the reaction Ni(EtCp)2* → Ni(EtCp)* + (EtCp)* on Al/Ni-terminated NiAl(110) precovered with 2.4 (EtCp) per nm² (1.64 nm² cell) was studied in rev-vdW-DF2 (remark: the layer rearranges into a higher form than its reference, and a lower one may exist; the search may have missed a lower arrangement of the layer; DFT didn't follow the whole path; the saddle is mainly another motion than the bond's breaking), where its d(Ni–C) at the transition state for the bond being cleaved equals 2.19 Å, its imaginary frequency of the transition state (magnitude, rigid slab) equals 65 1/cm, its transition-state net Bader charge of the adsorbate equals -0.97 e and its zero-point energy correction to the forward activation energy equals -0.11 eV.
Within rev-vdW-DF2, the reaction Ni(CH2CHCH2)(Cp)* → Ni(CH2CHCH2)* + (Cp)* on Ni-terminated δ-Ni2Si(100) (axes b < a < c) precovered with 13.4 Si per nm² (1.05 nm² of surface per periodic cell) (remark: DFT didn't follow the whole path) is found to have a d(Ni–C) at the transition state for the bond being cleaved of 2.10 Å, an imaginary frequency of the transition state (magnitude, rigid slab) of 36 1/cm, a transition-state net Bader charge of the adsorbate of -0.97 e and a zero-point energy correction to the forward activation energy of -0.06 eV.